DFT results

1. KSr5Cr8P8 (space group Amm2): r2SCAN+rVV10 mean atomic volume 22.0 Å^3/atom
2. Zn₃AsTe₂ (space group Cmc2₁, #36): r2SCAN+rVV10 mass per unit volume 5.66 g/cm3, E_compound − E_competing phases 105 meV per atom, atomization energy per atom 2.50 eV per atom, DOS at E_F 0.42 per eV per atom
3. beryllium gallium aluminum oxide BeGaAlO₄ (space group Pnma, #62): DFT (PBEsol) E_form -2.62 eV per atom
4. silver iridium oxide Ag₈Ir₈O₂₇ (space group Pm, #6): DFT (r2SCAN) E_form -0.59 eV per atom
5. potassium bismuth telluride KBiTe₂ (space group C2/c, #15): DFT (r2SCAN) E_form -0.68 eV per atom
6. Ag₃ScSb₂S₆ (space group R-3, #148): HSEsol calculated minimum direct energy gap 2.38 eV, mass per unit volume 4.45 g/cm3, E_compound − E_competing phases 50 meV per atom
7. gallium aluminum arsenide Ga₂Al₇As₉ (space group P6₃cm, #185): HSEsol mean atomic volume 22.5 Å^3/atom
8. scandium hafnium nitride ScHfN (space group Cmmm, #65): DFT (r2SCAN) calculated band gap 0.00 eV